Computed values

Compound	Symmetry	Method	Remark	Excess enthalpy over a mechanical mixture of Fd-3m Ni3O4 and Fd-3m Cu3O4 [meV/atom]
cubic CuNi2O4	Fd-3m, cubic	CHGNet 0.3.0 (machine-learned potential)	-	-15.92
orthorhombic Cu2NiO4	Imma, orthorhombic	PBEsol	doubtful: it includes the strain energy of another functional's geometry	-79.31